Simulation summary

Within DFT (PBEsol), MoP in P-6m2 (at 4.5 GPa) is found to have a DOS near EF (about ±0.2 eV) of 0.377 states/eV per atom, a mean Fermi velocity ⟨vF⟩ of 6.394 10⁵ m/s, an intraband plasma frequency ωp (isotropic average) of 5.632 eV, an ωp (basal plane) of 5.325 eV, a ħω_p,c of 6.201 eV and an orientation-averaged ρλ product of 10.88 10⁻¹⁶ Ω m².
In5P3Bi2 in I-4m2 (on the lattice of In5P3Sb2) was studied in r2SCAN meta-GGA (remark: doubtful), where its DOS near EF (about ±0.2 eV) equals 0.015 states/eV per atom.
Li6NiPb2 in P-62m was studied in DFT (PBEsol) (remark: doubtful), where its DOS near EF (about ±0.2 eV) equals 0.262 states/eV per atom.
Within DFT (PBEsol), HfMoS5 in I4mm is found to have a DOS near EF (about ±0.2 eV) of 0.566 states/eV per atom.
Within rSCAN, InCrCN in P4/mmm (on the lattice of InTiCN) is found to have a DOS near EF (about ±0.2 eV) of 0.399 states/eV per atom, a mean Fermi velocity ⟨vF⟩ of 4.436 10⁵ m/s, a spin polarisation near the Fermi level of 60.97 % and a largest on-site spin moment of 3.013 μB.
Within DFT (PBEsol), SnTe in Fm-3m (on the lattice of GeTe) (remark: doubtful) is found to have a DOS near EF (about ±0.2 eV) of 0.121 states/eV per atom.
Pt2Te2SeS in P3m1 was studied in PBE+D3(BJ), where its DOS near EF (about ±0.2 eV) equals 0.302 states/eV per atom, its intraband plasma frequency ωp (isotropic average) equals 3.477 eV, its ωp (basal plane) equals 3.671 eV, its ħω_p,c equals 3.053 eV, its orientation-averaged ρλ product equals 23.70 10⁻¹⁶ Ω m² and its in-plane ρλ product equals 22.23 10⁻¹⁶ Ω m².
Within DFT (PBEsol), NbTaCSi in Pmm2 (on the lattice of NbWCSi) is found to have a DOS near EF (about ±0.2 eV) of 0.457 states/eV per atom and a mean Fermi velocity ⟨vF⟩ of 2.842 10⁵ m/s.
TaW6 in Fmmm (+2% biaxial strain in the (010) plane, other dimensions held) was studied in DFT (PBEsol), where its DOS near EF (about ±0.2 eV) equals 0.402 states/eV per atom.
HfPdSe4 in P2/m (+2% biaxial strain in the (100) plane) was studied in rev-vdW-DF2 (remark: doubtful), where its DOS near EF (about ±0.2 eV) equals 0.260 states/eV per atom.
Within DFT (PBE), trigonal Ti2C in R-3m (-0.5% biaxial strain in the (10-10) plane) is found to have a DOS near EF (about ±0.2 eV) of 0.607 states/eV per atom, a mean Fermi velocity ⟨vF⟩ of 2.962 10⁵ m/s, a strain energy per atom of 0.500 meV atom⁻¹ and a direction-averaged in-plane stress σip (positive for tension) of -1.439 GPa.
Co3Ge2 in P-6m2 (+1.5% uniaxial strain along [0001]) was studied in SCAN, where its DOS near EF (about ±0.2 eV) equals 0.903 states/eV per atom, its spin polarisation near the Fermi level equals -61.45 % and its largest on-site spin moment equals 1.526 μB.
In the lab, Ni (Fm-3m) shows an ordered moment of 0.6 μB (fcc, for Ni, 0 K, neutron diffraction). Ni in Fm-3m was studied in DFT (PBE), where its DOS near EF (about ±0.2 eV) equals 1.696 states/eV per atom, its mean Fermi velocity ⟨vF⟩ equals 2.758 10⁵ m/s, its spin polarisation near the Fermi level equals -79.49 % and its largest on-site spin moment equals 0.627 μB.
Within r2SCAN meta-GGA, SnC2 in P-3m1 is found to have a DOS near EF (about ±0.2 eV) of 0.158 states/eV per atom.
Within AM05, HfZrTiN3 in P3m1 (+1.5% biaxial strain in the (0001) plane) is found to have a DOS near EF (about ±0.2 eV) of 0.344 states/eV per atom.
Within DFT (PBEsol), ZrTi2PtSi4 in Pm is found to have a DOS near EF (about ±0.2 eV) of 0.579 states/eV per atom.
Within DFT (PBE), MnFeCoNi in P4mm is found to have a DOS near EF (about ±0.2 eV) of 1.025 states/eV per atom, a mean Fermi velocity ⟨vF⟩ of 2.641 10⁵ m/s, a spin polarisation near the Fermi level of 21.20 % and a largest on-site spin moment of 2.339 μB.
Within r2SCAN+rVV10, MoGa in P4/mmm (at 3 GPa) is found to have a DOS near EF (about ±0.2 eV) of 0.798 states/eV per atom and a mean Fermi velocity ⟨vF⟩ of 6.182 10⁵ m/s.
Within DFT (PBEsol), HfZr in P-6m2 (+3% biaxial strain in the (0001) plane, other dimensions held) is found to have a DOS near EF (about ±0.2 eV) of 0.913 states/eV per atom, a strain energy per atom of 27.73 meV atom⁻¹ and a direction-averaged in-plane stress σip (positive for tension) of 6.345 GPa.
AuNi2Sn in P-6m2 was studied in r2SCAN meta-GGA, where its DOS near EF (about ±0.2 eV) equals 0.485 states/eV per atom and its mean Fermi velocity ⟨vF⟩ equals 4.994 10⁵ m/s.
Within DFT-LDA, TiMoS4 in P-6m2 (remark: doubtful) is found to have a DOS near EF (about ±0.2 eV) of 0.223 states/eV per atom.
Within DFT (PBEsol), WMoN2 in Pmm2 is found to have a DOS near EF (about ±0.2 eV) of 0.510 states/eV per atom.
rutile-type WO2 (+3% biaxial strain in the (001) plane) was studied in DFT (PBEsol), where its DOS near EF (about ±0.2 eV) equals 0.226 states/eV per atom.
Within DFT (PBEsol), ZrTi3N4 in Pm-3m is found to have a DOS near EF (about ±0.2 eV) of 0.411 states/eV per atom.